crystal; symmetry; case; functional; remark; energy of substitution [eV]
Pt2Te; C2/m; lead substitutional on platinum (Pb_Pt) (8-fold site), on 1 of 24 sublattice sites; r2SCAN+rVV10+SOC; doubtful: it includes the strain energy of another functional's geometry; 0.75
La6Sn2NO; Fm-3m; As substituting for N, 1 in 4; r2SCAN+SOC; doubtful; 2.30
TaNbAsP; Cc; Pb substituting for As (site 1 of 2), 1 in 8; r2SCAN meta-GGA; -; 3.45
LaTaO4; Cmc2_1; cobalt substitutional on tantalum (Co_Ta), on 1 of 4 sublattice sites; HSE06 hybrid DFT; -; 9.89